Simulation summary

Within HISS, RuCd2 (space group I4/mcm) is found to have a density of states within about 0.4 eV of the Fermi energy of 0.367 states/eV per atom and a maximum zone-centre vibrational frequency of the computational cell of 297.3 cm-1.
GdAlTe2 (space group P1, triclinic) was studied in r²SCAN, where its mean atomic volume equals 27 Å³ per atom.
Within r²SCAN, α-AgGaO2 (space group R-3m) (+2% uniaxial strain along [11-20]) is found to have a lowest q = 0 optical phonon frequency ν_opt (minus sign if imaginary) of 81.23 cm-1.
RbBiSe2 (space group R-3m) was studied in PET-OMat-S (machine-learned potential), where its elastic modulus C44 equals 19.78 GPa, its Poisson's ratio (Voigt–Reuss–Hill average) equals 0.256, its isotropic aggregate V_P equals 3.132 km/s, its transverse acoustic velocity v_T in polycrystalline form equals 1.793 km/s and its Debye temperature from elastic constants equals 184.9 K.